C8 Cl5 Pr8 (space group P2<sub>1</sub>/c, no. 14) was studied in r2SCAN, where its mean Bader effective charge Q<sub>B</sub> of Pr equals 1.71 e, its mean Bader effective charge Q<sub>B</sub> of C equals -1.18 e and its mean Bader effective charge Q<sub>B</sub> of Cl equals -0.85 e. C<sub>14</sub>H<sub>15</sub>N<sub>3</sub>O (space group P2<sub>1</sub>, no. 4) was studied in r2SCAN+rVV10, where its mean Bader effective charge Q<sub>B</sub> of C equals 0.25 e, its mean Bader effective charge Q<sub>B</sub> of H equals 0.11 e, its mean Bader effective charge Q<sub>B</sub> of O equals -1.30 e and its mean Bader effective charge Q<sub>B</sub> of N equals -1.29 e. Within r2SCAN+rVV10, Ag2 Cs2 Te4 V1 (space group C222, no. 21) is found to have a mean Bader effective charge Q<sub>B</sub> of Cs of 0.78 e, a mean Bader effective charge Q<sub>B</sub> of Ag of 0.09 e, a mean Bader effective charge Q<sub>B</sub> of V of 1.19 e and a mean Bader effective charge Q<sub>B</sub> of Te of -0.73 e. Within r2SCAN, scheelite-type sodium metaperiodate (space group I4<sub>1</sub>/a, no. 88) is found to have a mean Bader effective charge Q<sub>B</sub> of Na of 0.91 e, a mean Bader effective charge Q<sub>B</sub> of I of 3.41 e and a mean Bader effective charge Q<sub>B</sub> of O of -1.08 e. Au3 Ba4 (space group R-3m, no. 166) was studied in r2SCAN, where its mean Bader effective charge Q<sub>B</sub> of Ba equals 1.13 e and its mean Bader effective charge Q<sub>B</sub> of Au equals -1.51 e. Ga1 Na1 Nb1 O12 P3 (space group R3c, no. 161) was studied in r2SCAN, where its mean Bader effective charge Q<sub>B</sub> of Na equals 0.91 e, its mean Bader effective charge Q<sub>B</sub> of Ga equals 2.19 e, its mean Bader effective charge Q<sub>B</sub> of Nb equals 3.01 e, its mean Bader effective charge Q<sub>B</sub> of P equals 3.91 e and its mean Bader effective charge Q<sub>B</sub> of O equals -1.49 e. C16H36N4NiO4P2S4 (space group P-1) was studied in r2SCAN+rVV10, where its mean Bader effective charge Q<sub>B</sub> of S equals -0.54 e. C<sub>5</sub>H<sub>10</sub>N<sub>2</sub>O<sub>2</sub> (space group P2<sub>1</sub>/c, no. 14) was studied in r2SCAN+rVV10, where its mean Bader effective charge Q<sub>B</sub> of C equals 0.62 e, its mean Bader effective charge Q<sub>B</sub> of H equals 0.22 e, its mean Bader effective charge Q<sub>B</sub> of O equals -1.27 e and its mean Bader effective charge Q<sub>B</sub> of N equals -1.36 e. Ca2Rh2Cu (space group Immm) was studied in r2SCAN, where its mean Bader effective charge Q<sub>B</sub> of Ca equals 1.33 e, its mean Bader effective charge Q<sub>B</sub> of Rh equals -1.15 e and its mean Bader effective charge Q<sub>B</sub> of Cu equals -0.37 e. O4 Ti1 V1 (space group P1, no. 1) was studied in r2SCAN+U, where its mean Bader effective charge Q<sub>B</sub> of Ti equals 2.41 e, its mean Bader effective charge Q<sub>B</sub> of V equals 2.23 e and its mean Bader effective charge Q<sub>B</sub> of O equals -1.16 e. Within r2SCAN+rVV10, Pd2S3 (space group Cmcm) is found to have a mean Bader effective charge Q<sub>B</sub> of Pd of 0.34 e and a mean Bader effective charge Q<sub>B</sub> of S of -0.23 e. Pt4 Si4 Y3 (space group Immm, no. 71) was studied in r2SCAN, where its mean Bader effective charge Q<sub>B</sub> of Y equals 1.73 e, its mean Bader effective charge Q<sub>B</sub> of Pt equals -1.30 e and its mean Bader effective charge Q<sub>B</sub> of Si equals 0.01 e. Within r2SCAN, Co1 Ir2 Ni8 (space group C2/m, no. 12) is found to have a mean Bader effective charge Q<sub>B</sub> of Co of 0.24 e, a mean Bader effective charge Q<sub>B</sub> of Ni of 0.07 e and a mean Bader effective charge Q<sub>B</sub> of Ir of -0.41 e. SrAg2AlS4 (space group I222) was studied in r2SCAN, where its mean Bader effective charge Q<sub>B</sub> of Ag equals 0.45 e, its mean Bader effective charge Q<sub>B</sub> of Sr equals 1.58 e, its mean Bader effective charge Q<sub>B</sub> of Al equals 2.34 e and its mean Bader effective charge Q<sub>B</sub> of S equals -1.21 e. S9 Sb4 Sr3 (space group Pna2<sub>1</sub>, no. 33) was studied in r2SCAN+rVV10, where its mean Bader effective charge Q<sub>B</sub> of Sr equals 1.55 e, its mean Bader effective charge Q<sub>B</sub> of Sb equals 1.24 e and its mean Bader effective charge Q<sub>B</sub> of S equals -1.07 e. Sr2LaTe3 (space group P-3m1) was studied in r2SCAN+rVV10, where its mean Bader effective charge Q<sub>B</sub> of Sr equals 1.45 e, its mean Bader effective charge Q<sub>B</sub> of La equals 1.57 e and its mean Bader effective charge Q<sub>B</sub> of Te equals -1.49 e.